Computed values

With HSE06@PBE, we obtain for a lead dopant on a bismuth site in kyawthuite (bismuth antimonate) (dopant: Pb, 25%) a computed widest DOS gap near the Fermi level EF of 2.347 eV, a computed energy gap between occupied and unoccupied states of 0.799 eV, a cell spin magnetic moment of 0.999 μB and a maximum atom-resolved spin moment of 0.193 μB.
With vdW-DF-C09, we obtain for a neutral missing zinc atom (site 3 of 3) in monoclinic ordered Mg0.2Hg0.2Zn0.6S (space group Cm) (30-atom supercell, elemental reference states) (remark: doubtful: it includes the strain energy of another functional's geometry) a formation energy of 3.98 eV.